MnVO3-II by r²SCAN+U => K_0 198 GPa
RbCuBr2 (Cmcm, no. 63) by r²SCAN+rVV10 => K_0 25 GPa